La8AgCu2 in C2/m by r²SCAN -> formation energy -0.11 eV atom⁻¹
BeCdSn2P4 in I-4 by LDA (remark: doubtful) -> average electron effective mass 0.09 m₀
GaAl3BAs5(11-20) slab in R3m, 7.8 Å slab by HSE06 -> nearest-neighbor distance averaged over all atoms 2.316 Å, vertical distance between the film's topmost and bottommost nuclei 6.596 Å, minimum distance between any two atoms 2.029 Å
Ir3CuZn4 in I4/mmm by PET-OMat-S (machine-learned potential) -> GH 62.54 GPa, E_Hill 168.2 GPa, elastic stiffness c11 302.1 GPa, elastic stiffness c12 80.89 GPa, elastic stiffness c13 157.6 GPa, elastic stiffness c33 226.9 GPa
SrCaAu2Ga2 in P-3m1 by r²SCAN -> average DOS within approximately ±0.2 eV of the Fermi level 0.502 states/eV per atom
SnGeB4O6F4 in Cm by r2SCAN+rVV10 -> hole effective mass mh* harmonically averaged over directions 1.917 m₀, enthalpy of mixing ΔH_mix from the P31m end members SnB2O3F2 and GeB2O3F2 1.712 meV per atom
SnSi5C6 in R3 by SevenNet-0+D3(BJ) (machine-learned potential) -> formation energy -0.09 eV atom⁻¹
ZrTiN in Pmn21, C-for-N substitution (C_N), 1 in every 8 substituted by r²SCAN -> unit-cell edge length a 3.186 Å, lattice parameter b 5.219 Å, c lattice constant 5.178 Å, mean dopant-site bond length (CN = 6) 2.211 Å, change in average atomic volume 0.733 %
Ag3PSe4 in Pmn21, Ti-for-P substitution (Ti_P), 1 in every 4 substituted by TM (remark: doubtful: it includes the strain energy of another functional's geometry) -> ΔE_sub -2.15 eV
ordered Hf3.5Zr0.5N3 in Pm, neutral N vacancy defect (v_N) (site 5 of 6), pure-element reservoirs, 28-atom supercell by HSE06 (remark: doubtful: it includes the strain energy of another functional's geometry) -> defect formation enthalpy ΔHf 3.49 eV
ZrSe2 in Pca21, Cl substituting for Se (4-fold site), 1 in 16 by r²SCAN -> cell spin magnetic moment 1 Bohr magnetons, largest atomic spin magnetic moment 0.160 Bohr magnetons
SbSI in C2/m, Br-for-I substitution (Br_I), 1 in every 12 substituted by r2SCAN+D3(BJ) -> ΔE_sub -0.29 eV